First-principles data

With PBEsol, we obtain for neutral interstitial Li (Li_i) in SnSi5C6 [P3m1] (48-atom supercell, elemental reference states) (remark: doubtful) an energy of formation of 2.31 eV.

With RPBE, we obtain for a (001) slab of ordered ScTa0.5Nb0.5O4 [Immm] (thickness t = 3.4 Å) an ionization potential (IP) of 6.24 eV.

With SevenNet-l3i5 (machine-learned potential), we obtain for a neutral Ge vacancy (site 4 of 5) in SnSi4Ge5 [Cm] (30-atom cell, from the pure elements) an energy of formation of 2.20 eV.

Calculations on ZrMoS4 [P-6m2] with RPBE (remark: doubtful: it includes the strain energy of another functional's geometry) yield a formation enthalpy of -0.92 eV/atom.